Calculated properties

Formula & Space group & System & Theory & Remark & A$_{iso}$(²⁹Si) [MHz] & b(²⁹Si) (A∥ = a + 2b) [MHz] \\
\hline
4H-SiC & P6$_{3}$mc & Ga–Cl complex ($\mathrm{Ga_{Si}}$–$\mathrm{Cl_{C}}$), 4H polytype, charge +1, spin 1/2, on the hexagonal site of C and the hexagonal site of Si, about Cs symmetry, nucleus: Si with 4 C at 1.89 to 1.91 Å and 1 Si at 2.63 Å, 2.63 Å from the atom with the most spin & DD-PBE0 on HSE06 geometries & the isotropic part lacks core polarization & 4.60 & -1.32 \\
diamond cubic Si & - & Se–In complex ($\mathrm{Se_{Si}}$–$\mathrm{In_{Si}}$), charge 0, spin 1/2, about C3v symmetry, nucleus: Si with 3 Si at 2.34 Å and 1 Se at 2.48 Å, with the most spin, mean of 3 alike & DD-PBE0 on HSE06 geometries & probably depends on the cell's size; the isotropic part lacks core polarization & -25.6 & -12.2 \\
zinc-blende SiGe & - & Si-site Co ($\mathrm{Co_{Si}}$), an ordered alloy, charge -1, spin 1, about Cs symmetry, nucleus: Si with 4 Ge at 2.41 to 2.42 Å, 3.9 Å from the atom with the most spin, mean of 2 alike & r2SCAN on HSE06 geometries & rough, as it's sensitive to the k-mesh; the isotropic part lacks core polarization & -2.68 & 0.60 \\
beta-Si$_{3}$N$_{4}$ & - & Si-site Cd ($\mathrm{Cd_{Si}}$), charge -1, spin 1/2, about Cs symmetry, nucleus: Si with 4 N at 1.73 to 1.74 Å, 3.3 Å from the atom with the most spin, mean of 2 alike & DD-PBE0 on HSE06 geometries & the isotropic part lacks core polarization & 2.56 & -0.47 \\
hafnon (HfSiO$_{4}$) & - & B–B complex ($\mathrm{B_{Si}}$–$\mathrm{B_{Si}}$), charge -1, spin 1/2, about C1 symmetry, nucleus: Si with 4 O at 1.62 to 1.63 Å, 3.21 Å from the atom with the most spin & PBEsol on HSE06 geometries & this charge is never the stable one; the isotropic part lacks core polarization & 1.57 & -0.24 \\